DFT results

formula; space group; system; method; net spin moment of the cell [μB]; largest spin moment on one atom [μB]
CdAl₂HfO₆; P3̄m1; Cu at the Cd position, site fraction 1/4; GGA-PBE; 0.992; 0.649
β-AlF₃; -; neutral F vacancy defect (site 4 of 4), supercell of 24 atoms; PBE+D3(BJ); 1; 0.313
TaVO₅; Pnma; W at the vanadium position, site fraction 1/4; r²SCAN; 0.918; 0.340
InGa₃Al₂N₆; P3m1; neutral N self-interstitial, supercell of 36 atoms; WC; 1; 0.575